Calculated properties

SevenNet-l3i5 (machine-learned potential) run on monoclinic ordered Zr0.5Ti0.5O2 in C2/m, monoclinic finished: E_f = -3.18 eV atom⁻¹; vs experiment: ZrTiO4 (Pbcn): formation enthalpy = -2024.1 kJ/mol, or -3.4964 eV/atom (298 K)
DFT (PBE) run on hexagonal YRh5 in P6/mmm, hexagonal finished: E_f = -0.30 eV atom⁻¹
RPBE run on orthorhombic ZrTiN in Pmn21, orthorhombic (remark: doubtful: it includes the strain energy of another functional's geometry) finished: E_f = -1.12 eV atom⁻¹
PET-MAD-S 1.6+D3(BJ) (machine-learned potential) run on orthorhombic rubidium fluoroborate in Cmcm, orthorhombic finished: E_f = -3.26 eV atom⁻¹; vs experiment: RbBF4 (Pnma): formation enthalpy = -1880 kJ/mol
DFT (PBEsol) run on Pt2Mo-type MoNi2 in Immm finished: E_f = -0.11 eV atom⁻¹
DFT (r2SCAN) run on hexagonal Hf3MoW2N6 in P-62m, hexagonal finished: E_f = -0.98 eV atom⁻¹
DFT (PBE) run on cubic IrAl3 in Pm-3m, cubic (remark: doubtful: it includes the strain energy of another functional's geometry) finished: E_f = -0.47 eV atom⁻¹
DFT (r2SCAN) run on monoclinic ordered Ge0.125Si0.875 in C2/m, monoclinic finished: E_f = 0.01 eV atom⁻¹
rev-vdW-DF2 run on monoclinic ordered NbSnS2.5Se1.5 in Cm, monoclinic finished: E_f = -0.69 eV atom⁻¹
PET-OMat-S (machine-learned potential) run on tetragonal ordered TiGa0.5Al0.5 in P4/mmm, tetragonal finished: E_f = -0.44 eV atom⁻¹
DFT (PBE) run on tetragonal ordered GaSb0.25As0.5P0.25 in P-42m, tetragonal finished: E_f = -0.28 eV atom⁻¹
DFT-LDA run on rhombohedral AgAuSSe in R3m, rhombohedral finished: E_f = 0.11 eV atom⁻¹
DFT (PBEsol) run on ordered Sn0.5Ge0.5Te1.5Se0.5, 2D form finished: E_f = 0.00 eV atom⁻¹
AM05 run on monoclinic BaLa2Cl8 in C2/m, monoclinic finished: E_f = -2.48 eV atom⁻¹
PW91 run on Na8TiSn3O12 in C2 (remark: doubtful: it includes the strain energy of another functional's geometry) finished: E_f = -1.95 eV atom⁻¹
DFT (PBEsol) run on PbSb2O6-type SrSb2O6 in P-31m finished: E_f = -1.95 eV atom⁻¹
DFT (PBEsol) run on triclinic ordered Hg0.25Mg0.125Zn0.625S0.5Te0.5 in P1, triclinic finished: E_f = -0.48 eV atom⁻¹
DFT (PBEsol) run on trigonal Ta2NbC3 in P-3m1, trigonal finished: E_f = -0.66 eV atom⁻¹
DFT (PBE) run on Sr2TiSnO6 in P4/mmm finished: E_f = -2.66 eV atom⁻¹
rev-vdW-DF2 run on hexagonal molybdenum(IV) telluride, 2D form, 1L finished: E_f = -0.09 eV atom⁻¹
rev-vdW-DF2 run on monoclinic Ba2LaSbO6 in C2/m, monoclinic (remark: doubtful: it includes the strain energy of another functional's geometry) finished: E_f = -2.83 eV atom⁻¹
DFT (PBEsol) run on orthorhombic Rh2Sn in Pnma, orthorhombic finished: E_f = -0.38 eV atom⁻¹
r²SCAN+rVV10 run on rhombohedral yttrium monochloride in R-3m, rhombohedral, 2D form, 1L (remark: doubtful: it includes the strain energy of another functional's geometry) finished: E_f = -1.71 eV atom⁻¹
DFT (PBEsol) run on tetragonal rutile tin(IV) oxide finished: E_f = -1.77 eV atom⁻¹; vs experiment: formation enthalpy = -581 kJ/mol (tetragonal, 293 K)
DFT (r2SCAN) run on In6P4AsSb in Cm finished: E_f = -0.32 eV atom⁻¹
DFT (r2SCAN) run on rhombohedral ordered Hg0.4Zn0.6S in R3m, rhombohedral (remark: doubtful: it includes the strain energy of another functional's geometry) finished: E_f = -0.65 eV atom⁻¹
DFT-LDA run on orthorhombic yttrium sesquioxide in Pbcn, orthorhombic (remark: doubtful: it includes the strain energy of another functional's geometry) finished: E_f = -3.94 eV atom⁻¹; vs experiment: Y2O3 (Ia-3): formation enthalpy = -1905.3 kJ/mol, or -3.9494 eV/atom (298 K)
LAK run on orthorhombic HfTa2Nb2C5 in Imm2, orthorhombic (remark: doubtful: it includes the strain energy of another functional's geometry) finished: E_f = -0.75 eV atom⁻¹
r²SCAN+D3(BJ) run on orthorhombic ordered CaSn0.5Ge0.5 in Amm2, orthorhombic (remark: doubtful: it includes the strain energy of another functional's geometry) finished: E_f = -0.74 eV atom⁻¹
DFT (r2SCAN) run on monoclinic ordered Al0.5Ga0.5Sb in Cm, monoclinic (remark: doubtful: it includes the strain energy of another functional's geometry) finished: E_f = -0.23 eV atom⁻¹
PW91 run on Pb2ZrTiO6 in P4mm finished: E_f = -2.49 eV atom⁻¹
DFT-LDA run on orthorhombic ordered Ta0.5Nb0.5As0.5P0.5 in Imm2, orthorhombic finished: E_f = -0.88 eV atom⁻¹